thallium hexachlorostannate [Fm-3m, #225] by GGA-PBE → magnetization M 0.00 μ_B/atom
SiF4 [I-42m] by rev-vdW-DF2 → magnetization M 0.00 μ_B/atom
InOCl [Pmmn] by r2SCAN+rVV10 → magnetization M 0.00 μ_B/atom
Cd2Mn5Fe2S10 [P-1, #2] by r2SCAN+rVV10 → magnetization M 0.00 μ_B/atom
Li2CrF4 [Immm, #71] by r2SCAN+U → magnetization M 0.00 μ_B/atom
orthorhombic ammonia borane by GGA-PBE → magnetization M 0.00 μ_B/atom
Li2CaMgBi2 [P-4m2, #115] by r²SCAN → magnetization M 0.00 μ_B/atom
KPtCu [Cmcm, #63] by r²SCAN → magnetization M 0.00 μ_B/atom